tetragonal BiNiIrO6 [P42nm]; r²SCAN; antiferromagnetic ordering temperature: 125 K; mean-field ordering temperature: 171 K; Weiss temperature θ_W: 31 K; magnon band width: 89 meV; maximum spin-wave velocity: 13 km s⁻¹; slowest magnon speed: 10 km s⁻¹
AgCu2MnS4 [I-42m]; r²SCAN; per-axis rms displacement of Ag atoms from equilibrium at 298 K: 0.166 Å; per-axis rms displacement of Cu atoms from equilibrium at 298 K: 0.141 Å; per-axis rms displacement of Mn atoms from equilibrium at 298 K: 0.117 Å; per-axis rms displacement of S atoms from equilibrium at 298 K: 0.127 Å
rhombohedral MnSeS [R3m]; r2SCAN+rVV10; per-axis rms displacement of Mn atoms from equilibrium at 0 K: 0.043 Å; per-axis rms displacement of Se atoms from equilibrium at 0 K: 0.042 Å; per-axis rms displacement of S atoms from equilibrium at 0 K: 0.050 Å
hexagonal ThMgHg [P-62m]; r²SCAN; quadrupole asymmetry parameter for thorium: 0.40